| Crystal | Space group | Case | Method | Remark | Result |
|---|---|---|---|---|---|
| c-elemental silicon | - | interstitial Zr, charge +1, spin 3/2, about Td symmetry, nucleus: Zr with 10 Si at 2.52 to 2.81 Å, part of the defect and with the most spin | HSE | - | net spin within the atom's Voronoi cell 0.926 electrons; l = 0 projected spin population in the atom's PAW sphere 0.051 electrons; p-projected spin magnetization within the atom's PAW sphere -0.001 electrons; integrated d spin density inside the atomic PAW sphere 0.554 electrons |
| polar orthorhombic hafnium(IV) oxide | No. 29 | Al dopant on a Hf site, charge +1, spin 1, about C1 symmetry, nucleus: Hf with 7 O at 2.08 to 2.22 Å, 2.16 Å from the atom with the most spin | PBEsol on HSE06 geometries | a lower, rearranged state exists; the electron may be partly the host's own | net spin within the atom's Voronoi cell -0.011 electrons |